With DFT-PBEsol, we obtain for a foreign Mn atom on the (111) crystal face of Cu (#225) (unreconstructed, with the A step (close-packed, with a square microfacet), on the vicinal (557) surface with terraces 12.4 Å wide, one Mn per 7.6 Å of step, with Mn in place of a top-layer Cu atom in the terrace's middle) a perpendicular distance d$_⊥$ above the bulk-terminated terrace of 0.11 Å and a shortest manganese-copper distance of 2.53 Å.

Calculations on a foreign Ag atom on the (0001) crystal face of Ru (#194) (unreconstructed, with the A step (close-packed, with a square microfacet), on the vicinal (01-19) surface with terraces 10.5 Å wide on average, between A and B steps in turn, one Ag per 8.1 Å of step, with Ag in place of a top-layer Ru atom in the terrace's middle) with DFT-PBEsol yield a perpendicular distance d$_⊥$ above the bulk-terminated terrace of 0.30 Å and a shortest silver-ruthenium distance of 2.78 Å.